At the DFT (r2SCAN) level, the (110) facet of MnO2 (Fd-3m) shows a surface energy σ of 1.2 J/m^2.

At the r²SCAN+rVV10 level, Ag2NaSbS4 (P3_221) shows a volume per atom of 25 Å³/atom.

According to r²SCAN+rVV10, IrCo2 (Cm) has a bulk elastic modulus of 269 GPa.

According to DFT (r2SCAN), the (001) facet of Ti2ZrS (Cmcm) has a surface energy σ of 2.0 J/m^2.

According to DFT (PBEsol), CuLaO3 (R-3c) has a total magnetic moment per atom of 0.0 μB/atom.

At the r²SCAN+rVV10 level, Na5YO4 (Pmmn) shows a total magnetic moment per atom of 0.0 μB/atom.

At the DFT (r2SCAN) level, Cd3K2GeP4 (Cm) shows a shear elastic modulus of 21 GPa and a Young's modulus of 53 GPa.

According to r²SCAN+U, with faces that a learned potential relaxed and DFT didn't, NiWO4 (P2/c) has a 5 nm particle formation energy from slabs optimized with a machine learning potential rather than DFT of -1.848 eV per atom.